Calculated properties

Crystal, Symmetry, Case, Theory, Result
ordered AlSb0.2As0.8, I-4, -, r2SCAN, electronic part of the relative permittivity at the r²SCAN level 8.70
TaS (tantalum monosulfide), P-6m2, face: (0 0 1), "r2SCAN, with faces that a learned potential relaxed and DFT didn't", formation energy of a 5 nm nanoparticle from MLIP-relaxed slabs (no DFT relaxation) -0.651 eV per atom
BaY3Pt4, Pmmn, -, r2SCAN, B_0 57 GPa
Hf21TlSn3GeC14Sb10, R3, -, r2SCAN, E_f -0.8 eV per atom